According to a mean-field microkinetic model on optB88-vdW//rev-vdW-DF2 (worse than guessing on published processes), thermal ALD of ruthenium films on the Ru(10-11) substrate by sequential exposures to [Ru(acac)3] and Si2H6 (doses: 10 Pa for 2 s then 100 Pa for 10 s, with 5 s purges, acac: acetylacetonate) (remark: this model missed its lab check; the precursor already loosens a ligand as it lands; the model has no sink for the precursor's carbon, so any that stays limits growth; no growth of Ru, with solid SiC favoured; that may be false, as this functional puts deposition too far uphill) has a net growth per cycle of ruthenium at a deposition temperature of 300 °C of 0.00 atoms/nm² and a net growth per cycle of ruthenium at a deposition temperature of 400 °C of 0.00 atoms/nm².